Computed values

We ran harmonic transition-state theory on optB88-vdW//rev-vdW-DF2 on the reaction TiF4* + Si* → TiF3* + SiF* on Si-terminated C49-TiSi2(021) (axes a < c < b) (remark: the same calculation in rev-vdW-DF2 missed its lab check on barriers; DFT didn't follow the whole path) and found that its log10 of the forward rate constant in s⁻¹ at 200 °C, per site at unit coverages is 9.0, its log10 of the forward rate constant in s⁻¹ at 300 °C, per site at unit coverages is 9.4 and its log10 of the forward rate constant in s⁻¹ at 400 °C, per site at unit coverages is 9.8.
We ran r2SCAN with semicore states on an O atom (bonded to 1 In, 1 Ga and 1 Zn at 1.80 to 2.12 Å) in amorphous InGaZnO4 (cooled at 270 K/ps) (defect-free, quenched sample 2) (remark: such values missed their lab check; a learned potential made the glass) and found that its oxygen-17 quadrupolar coupling C_Q is 4.92 MHz.
We ran harmonic transition-state theory on r2SCAN+rVV10//rev-vdW-DF2 on the reaction H2O* → OH* + H* on Si-terminated CoSi2(111) precovered with 5.4 SiCl per nm² (1.12 nm² cell) (remark: the same calculation in rev-vdW-DF2 missed its lab check on clean surfaces' barriers) and found that its base-10 logarithm of the forward reaction rate constant in s⁻¹ at 200 °C is 10.6, its base-10 logarithm of the forward reaction rate constant in s⁻¹ at 300 °C is 11.0, its base-10 logarithm of the forward reaction rate constant in s⁻¹ at 400 °C is 11.3 and its log10 of the backward rate constant in site⁻¹ s⁻¹ at 300 °C and unit coverages is 4.3.
We ran rev-vdW-DF2 on the reaction IrO(Cp)* → Ir(Cp)* + O* on Ir(211) and found that its TS Ir···O distance (bond cleavage) is 2.44 Å, its ν_imag of the transition state (magnitude, slab frozen) is 166 cm-1, its Bader charge on the adsorbate in the transition state (net) is -0.67 e and its ZPE correction to the forward barrier is -0.03 eV.
When the reaction SiMe3(NMe2) → SiMe3* + NMe2* (opening one of the surface's Si-O bonds; SiMe3(NMe2) = (dimethylamino)trimethylsilane) on a-SiO2 (F coverage: 4.1 nm⁻²) (supercell area of 1.45 nm²) is calculated with optB88-vdW//r2SCAN+rVV10 (remark: r2SCAN+rVV10 missed its lab check on barriers; an unconfirmed saddle; one patch of a glass that a learned potential made; the slab has a lower form), the ΔE‡ (from the adsorbed state) is 1.16 eV and the ΔE‡ relative to the separated reactants is 0.26 eV.
When cleavage of hydrogen from surface-bound CNH2, with CNH and H both staying adsorbed, on NiSi2(111) terminated by silicon is calculated with optB88-vdW//rev-vdW-DF2 (remark: not checked against measurements), the surface reaction energy ΔE, each adsorbate in its own cell is -0.18 eV.
When an interstitial copper atom in zinc-blende GaAs (F-43m, no. 216) (charge +1, atom: As with 1 Cu at 2.50 Å and 4 Ga at 2.50 Å, 2.5 Å from the defect) is calculated with PBEsol ΔSCF on r2SCAN geometries (remark: such values missed their lab check; one k-point can split like atoms by about 0.3 eV), the binding-energy shift of the As 3d photoemission peak from its position in the defect-free material is 0.30 eV.
When atomic Zn adsorbed on W(110) is calculated with detailed balance with unit sticking on RPBE//rev-vdW-DF2 (remark: the same calculation in rev-vdW-DF2 missed its lab check on binding energies), the log10 of the rate constant for desorption in s⁻¹ at 200 °C is 2.0, the log10 of the rate constant for desorption in s⁻¹ at 300 °C is 4.0 and the log10 of the rate constant for desorption in s⁻¹ at 400 °C is 5.5.
We ran r2SCAN on tungsten on the hafnium site complexed with nitrogen on the oxygen site in ZrHfO4 (Pc, no. 7) (+1 charge state, polar o-phase, Hf and Zr ordered on alternate (001) planes, O site with O–Hf = 2.04–2.13 Å (×2) and O–Zr = 2.17 Å (×1)) and found that its Bader charge of one O atom 2.2 Å from the defect center is -1.27 e, its average partial charge from Bader analysis of 2 oxygen atoms 2.3 Å away from the defect center is -1.27 e, its Bader charge of one O atom 2.5 Å from the defect center is -1.28 e, its Bader charge of one O atom 2.6 Å from the defect center is -1.27 e, its Bader charge of one O atom 2.9 Å from the defect center is -1.32 e and its Bader charge of one Zr atom 3.0 Å from the defect center is 2.65 e.
When the reaction In(CH3)3(g) + H* → In(CH3)2* + CH4(g) (exchange with a surface group; the molecule's C atom bonds to the surface group's H atom, and the rest of the molecule stays on the surface) at a surface P atom on H-covered GaP(001)-2×2 (one H on each dimer, 1.18 nm² cell) is calculated with rev-vdW-DF2//r2SCAN+rVV10 (remark: not checked against measurements), the adsorption energy before reaction, E(adsorbed) − E(separated) is -0.83 eV, the energy change on going from the separated reactants to the separated products is -1.54 eV, the reaction energy from separated reactants to adsorbed products, before desorption is -1.72 eV and the desorption energy E_des (gaseous product) is 0.18 eV.
When a Ga atom (neighbours O at 1.83, 1.91 and 2.01 Å; nearest metal Ga at 2.72 Å; 1.63 Å from the defect) with the most spin in its sphere at an O vacancy (charge +1; the missing O was bonded to 2 Ga and 1 Zn; nearest metals Ga at 1.6 Å, Ga at 1.8 Å, Zn at 2.5 Å, Ga at 3.0 Å and Zn at 3.3 Å) in amorphous gallium-zinc oxide (1:1 Ga:Zn) is calculated with r2SCAN (remark: not checked against measurements; a learned potential made the glass; this method's Ga and In couplings were 30 to 70% too small in two measured radicals; the isotropic part lacks core polarization; this form is never the stable one in HSE06), the A_iso(⁶⁹Ga) is 2112 MHz, the ⁶⁹Ga hyperfine tensor principal component with the smallest absolute value is 2051 MHz, the intermediate-magnitude ⁶⁹Ga A-tensor principal component is 2053 MHz and the largest-magnitude principal value of the ⁶⁹Ga hyperfine tensor is 2232 MHz.
We ran binary-encounter-Bethe (BEB) theory on Hartree-Fock orbitals with an ωB97M-V threshold on gaseous GaCl3(NCMe) (name: (acetonitrile)trichlorogallium) (remark: not checked against measurements) and found that its ionization rate constant Kiz for Maxwellian electrons at Te = 2 eV is 3e-16 m³/s, its ionization rate constant Kiz for Maxwellian electrons at Te = 3 eV is 2.9e-15 m³/s, its ionization rate constant Kiz for Maxwellian electrons at Te = 5 eV is 2.1e-14 m³/s and its ionization rate constant Kiz for Maxwellian electrons at Te = 10 eV is 1.2e-13 m³/s.
When O bound to the Al vacancy in Al2Cu (I4/mcm, no. 140) (O 3-fold coordinated to Al, vacancy creation included, O from H2O precursor giving off H2, Al removed to its elemental phase) is calculated with PBEsol on rescaled r2SCAN geometries (remark: not checked against measurements), the solution energy without ZPE correction is 0.11 eV and the solution energy including r2SCAN zero-point energy is -0.10 eV.
We ran B2GP-PLYP-D3(BJ)//ωB97X-D3(BJ) on dissociative electron ionisation of an isolated HCO molecule giving neutral CO, H⁺ and 2 outgoing electrons (remark: not checked against measurements) and found that its thermochemical onset at 0 K is 14.24 eV.
When an O atom (neighbours Ga at 1.83 Å (which has 4 O), Zn at 1.99 Å (4 O), Zn at 2.08 Å (5 O), Ga at 2.21 Å (5 O)) in amorphous In-Ga-Zn-O (In:Ga:Zn = 1:3:6) (no defects, quench #2, broadening = 1 eV, energy calibrated to expt. ZnO peak) is calculated with LAK with a full core hole on r2SCAN geometries (remark: not checked against measurements; a learned potential made the glass), the oxygen K-edge photoabsorption cross section at peak 1 of 3 is 1.27 Mb, the cross section at the 2nd of 3 maxima in the O K-edge NEXAFS is 0.57 Mb and the maximum cross-section of the 3rd of 3 peaks in the O K-edge absorption spectrum is 0.40 Mb.
We ran LDA on a periodic (111) heterostructure of alternating B1-phase SrO and BaO layers (cation planes per layer: 2/1, cell: stress-free, space group: P-3m1, axes: pseudocubic a ≤ b ≤ c, T: 0 K, single domain, constant strain) (remark: not checked against measurements) and found that its smallest principal component of the static permittivity tensor is 26.4, its intermediate principal static dielectric constant is 28.8 and its largest principal zero-frequency dielectric constant is 28.8.
When bond breaking in a free TaI molecule to give neutral Ta and I atoms is calculated with B2GP-PLYP-D3(BJ)//ωB97X-D3(BJ) (remark: not checked against measurements; includes a large, rough spin-orbit shift; a ground state's spin is unsure; an atom's spin-orbit lowering may be too small), the dissociation energy at 0 K is 2.49 eV.
We ran HISS on an O vacancy with added 2 H near the interface of amorphous SiO2 on amorphous InGaZnO4 (0.7 Å into the amorphous InGaZnO4 from interface 2) (remark: one site in one model; one charge is only metastable; the same calculation in HSE06 missed its lab check) and found that its +2/0 CTL referenced to the VBM of amorphous InGaZnO4 is 3.75 eV.
We ran ωB97M-V/SMD//B3LYP-D4 with no outer waters on [Cu(SO4)(H2O)5] in water (octahedral, doublet, ligand bound by 1 sulfuryl O; ligand, in any protonation state: sulfate) and found that its IAO charge on Cu is 1.45 e, its sum of IAO partial charges over the atoms of the SO4 ligand is -1.66 e, its mean q_IAO per H₂O ligand is 0.04 e, its IAO charge on the most positive H is 0.439 e and its spin population at the Cu center is 0.79.
When NH2NH coadsorbed with acac on Ru(0001) (acac preadsorbed at 1.9 nm⁻²) (1.59 nm² cell, acac: acetylacetonate) is calculated with rev-vdW-DF2, the d_min(N–Ru), adsorbate N to surface Ru is 2.10 Å, the longest nitrogen-hydrogen bond length in the adsorbate is 1.04 Å and the d_N–N of the adsorbed species is 1.45 Å.
When the Zr_Cu-O_i pair in Cu (Fm-3m, no. 225) (supercell with 108 lattice sites) is calculated with r2SCAN (remark: not checked against measurements), the Eb of the most stable configuration found (Eb > 0 for attraction) is 1.160 eV.
We ran r2SCAN on r2SCAN+rVV10 geometries on a surface Ru atom (bonded to 6 Al and 4 Ru, and to Mo of the adsorbate; 0.3 Å below the adsorbate-free surface's top heavy atom) beside intact adsorbed MoF6 on bare RuAl(110) (coverage 1.00 per nm²) (remark: partly dissociated, with a bond stretched by over 18%; at best metastable, as a reacted form is lower) and found that its Bader charge on Ru in the ground state is -1.47 e and its Ru Bader charge (core-hole state, incl. hole charge) is -1.48 e.
We ran r2SCAN on interstitial O atom at the asymmetric Σ75 interface joining (3 -4 0) and (2 -11 10) faces of fcc Rh grains, 52.2° misorientation (ML-potential energy ranking 84 of 164 (1 = lowest energy), solute loading 0.92 atoms per nm²) (remark: not checked against measurements) and found that its segregation energy vs. lowest-energy bulk site in Rh (E_seg < 0: bound) is -0.71 eV.
When an oxygen divacancy in zincite (ZnO) (spin state with total moment 1 μB for defect charge +1 and 0 μB for defect charge 0) is calculated with DD-r2SCAN (remark: one charge is never the lowest (negative U); the pair isn't bound at some charges), the charge-state transition level (+1/0) referenced to the VBM is 2.12 eV and the charge-state transition level (+1/0) under the CBM is 1.23 eV.